DFT results

[Ziman's formula (on r²SCAN's electron-phonon coupling, with PBEsol's spin-orbit correction)] Sc2TcAu [P4/mmm], spin-orbit: if heavy: d ln ρ_e-ph/dT at T = 300 K (r2SCAN, SOC-corrected where applicable) = 0.364 % per K